Calculated properties

Compound & Symmetry & observed & Method & Longitudinal speed of sound in a polycrystal [km/s] & Transverse speed of sound in a polycrystal [km/s] & Elastic Debye temperature [K] \\
\hline
tetragonal HfSnSi$_2$O$_8$ & I$\bar{4}$m2 & - & PBE & 7.319 & 3.947 & 589.5 \\
rock-salt PbSe & Fm-3m & longitudinal speed of sound 3200 m/s (300 K, ultrasonic pulse-echo), transverse speed of sound 1760 m/s (NaCl type), Debye temperature 141 K (rock-salt) & PBE & 3.240 & 1.856 & 197.4 \\
rock-salt PbTe & Fm$\bar{3}$m & longitudinal speed of sound 2910 m/s (rock-salt, ultrasonic), transverse speed of sound 1600 m/s, or 1.6 km/s (NaCl type), Debye temperature 125 K (cubic, single crystal) & PBEsol & 3.130 & 1.798 & 183.7 \\
cubic BaPbAlTaO$_6$ & F$\bar{4}$3m & - & r2SCAN & 6.088 & 3.446 & 493.2 \\
monoclinic In$_3$GaN$_2$As$_2$ & Pm & - & SevenNet-l3i5 (machine-learned potential) & 3.831 & 1.737 & 214.6 \\
monoclinic Ca$_2$CdC$_3$N$_6$ & C2/m & - & PBEsol & 5.883 & 2.546 & 356.6 \\
triclinic In$_6$Ga$_6$As$_2$PSb$_9$ & P1 & - & PET-MAD-S 1.6+D3(BJ) (machine-learned potential) & 3.922 & 2.186 & 234.6 \\
sphalerite-type CdTe & - & longitudinal speed of sound 3.4 km/s (zincblende, 300 K), transverse speed of sound 1.7 km/s (zincblende, 300 K), Debye temperature 158 K & PET-OMAD-S (machine-learned potential) & 3.183 & 1.528 & 157.5 \\
rhombohedral ordered Si$_{1.5}$Ge$_{1.5}$N$_4$ & R$\bar{3}$m & - & MACE-MPA-0 (machine-learned potential) & 9.884 & 6.210 & 971.0 \\
monoclinic ordered CdAs$_{1.5}$P$_{0.5}$ & C2 & - & LDA & 3.814 & 2.053 & 238.9 \\
InN & F-43m & InN (P63mc): Debye temperature 660 K (calorimetric, fit over narrow temperature range, heat capacity Debye fit) & GFN1-xTB (tight binding) & 4.391 & 2.233 & 287.5 \\
B1 YN & - & - & r2SCAN+rVV10 & 7.699 & 4.724 & 635.4 \\